Calculated properties

a free-standing (101) film of 10 cation layers cut from tetragonal (P42/nmc) ZrO2 (indexed on a 3.6 × 3.6 × 5.2 Å cell, bare) was studied in one-shot HSE06 on r²SCAN+rVV10 orbitals and geometries (remark: not checked against measurements; the k-mesh can miss a band edge), where its electron affinity (from the bulk band edge, mean of both faces) equals 2.48 eV. a Pca2_1 HfO2 (101) slab in vacuum (5 cation layers) (polar c axis, bare surfaces) was studied in HSE06 on r²SCAN+rVV10 geometries (remark: not checked against measurements; it may have no barrier to the lower form; only metastable; the k-mesh can miss a band edge), where its electron affinity (from the bulk band edge, polarization's positive face) equals 0.81 eV and its electron affinity (from the bulk band edge, polarization's negative face) equals 2.07 eV.